Computed values

| Compound | Space group | Theory | Remark | Magnetic moment per atom [μ_B/atom] |
|---|---|---|---|---|
| monoclinic LaPd3Sb2 | C2/m | DFT (r2SCAN) | - | 0.00 |
| DyIrGe | Pnma | DFT (r2SCAN) | 4f moments left out | 0.00 |
| Pb3O5 | Cmce | DFT (r2SCAN) | - | 0.00 |
| trigonal Sc3AgGa2 | P-3m1 | DFT (r2SCAN) | - | 0.00 |